DFT results

DFT-r2SCAN gives a neutral In-on-Sb antisite defect (In_{Sb}) (next to 1 Al and 3 In) in In6AlAs5Sb2 [P1] (28-atom supercell, referenced to the pure elements) a formation energy of 1.76 eV.